Computed values

[r2SCAN] Ni3Cu3Sn2 (Pm), -1% uniaxial strain along [100]: volume = 13 Å³ per atom
[HSE06] α-calcium fluoride: theoretical band gap = 9.4 eV [lab value: band gap = 12.0 eV (approximate value)]
[TASK] zinc-blende gallium phosphide: hole mass (harmonic mean over directions) = 0.244 m_e [lab value: hole mass = 0.5 m_e (298 K)]
[PBE] HfSiCSn (P3m1) (remark: doubtful: the cell's symmetry or starting geometry may have kept it from a lower structure): formation energy = 0.5 eV per atom
[r2SCAN] NbAu (P4/nmm), cell parameters taken from NbW: mean distance to the nearest neighbour = 2.781 Å, mean distance from the Au site to its first shell of neighbours = 2.922 Å
[SevenNet-l3i5 (machine-learned potential)] B2 CaCd: volume = 29 Å³ per atom
[PBEsol] HfZr2Al2N5 (R-3m), on the lattice of HfZr2V2N5: density of states within about 0.2 eV of the Fermi level = 0.237 states/eV per atom
[LDA] Sc2GaAl2Sb5 (Imm2): hole mass (harmonic mean over directions) = 0.350 m_e
[revPBE] ordered Ge0.5Si0.5O2 (Cc), +1.6% biaxial strain in (001), no Poisson relaxation (remark: doubtful): hole mass (harmonic mean over directions) = 3.528 m_e
[LDA] SnSSe (P3m1), P3m1 atomic arrangement with 40% mixed pairs (remark: doubtful: it includes the strain energy of another functional's geometry): formation energy = -0.4 eV per atom
[PBEsol] Al2PSb (P3m1): volume = 25 Å³ per atom
[PBE] Hf2ZrTiO8 (C222): lattice constant a = 5.597 Å, lattice constant b = 10.44 Å, lattice constant c = 5.605 Å, density = 6.328 g/cm³, mean distance to the nearest neighbour = 2.018 Å